Computed values

formula; system; theory; remark; result
OSe2Y2; ultrathin sheet; r²SCAN; -; mean 2D Young's modulus 205.9 N/m
Ge2In2S5; ultrathin sheet; r²SCAN; -; mean 2D Young's modulus 62.16 N/m
Zr3S5Se; sheet; PBEsol; -; mean 2D Young's modulus 73.37 N/m
PtTe2; ultrathin sheet; r²SCAN; -; mean 2D Young's modulus 69.13 N/m
PtSSe; ultrathin sheet; MACE-MPA-0 (machine-learned potential); -; mean 2D Young's modulus 49.71 N/m
CoCl2; sheet; PET-OMat-S (machine-learned potential); -; mean 2D Young's modulus 32.54 N/m
FeSbSe4; ultrathin sheet; PET-OMat-S (machine-learned potential); not the ground state; mean 2D Young's modulus 28.89 N/m
MoSe2; sheet; rSCAN; -; mean 2D Young's modulus 110.5 N/m
SSn; ultrathin sheet; rev-vdW-DF2; -; mean 2D Young's modulus 28.62 N/m
GaTe; sheet; PBEsol; -; mean 2D Young's modulus 58.67 N/m
SSc2SeTe; ultrathin sheet; PBEsol; -; mean 2D Young's modulus 79.67 N/m
Se2Sn; ultrathin sheet; PBE; -; mean 2D Young's modulus 55.44 N/m
ordered GaSe0.5S0.5; ultrathin sheet; PBEsol; -; mean 2D Young's modulus 75.10 N/m
NbTe2; sheet; PET-OMat-S (machine-learned potential); -; mean 2D Young's modulus 28.26 N/m
ordered MoS1.5Se0.5; ultrathin sheet; r²SCAN; -; mean 2D Young's modulus 126.0 N/m
GeI2; ultrathin sheet; PET-OMat-S (machine-learned potential); -; mean 2D Young's modulus 21.16 N/m
ordered SnS0.5Se0.5; ultrathin sheet; PBEsol; -; mean 2D Young's modulus 37.50 N/m
MnPS3; sheet; PBE; not the ground state; "mean 2D Young's modulus 55.86 N/m; largest local magnetic moment (spin contribution) 4.272 μB"
Se2W; ultrathin sheet; MACE-MPA-0 (machine-learned potential); -; mean 2D Young's modulus 112.2 N/m
GeSe; ultrathin sheet; SevenNet-0 (machine-learned potential); -; mean 2D Young's modulus 17.53 N/m
Se2Zr; ultrathin sheet; PBEsol; -; mean 2D Young's modulus 64.22 N/m
AlN; ultrathin sheet; PBEsol; -; mean 2D Young's modulus 111.5 N/m
In2MgSe4; ultrathin sheet; PBEsol; -; mean 2D Young's modulus 67.90 N/m
FeNbSe4; ultrathin sheet; PET-OMat-S (machine-learned potential); -; mean 2D Young's modulus 56.22 N/m